r²SCAN+SOC run on tetragonal RhPd8 (I4/mmm) finished: density of states N(E) averaged over approximately EF ± 0.2 eV = 2.023 states/eV per atom
r²SCAN run on tetragonal Y2Pd2Au (100) (P4/mbm), film thickness 14.8 Å finished: density of states N(E) averaged over approximately EF ± 0.2 eV = 0.589 states/eV per atom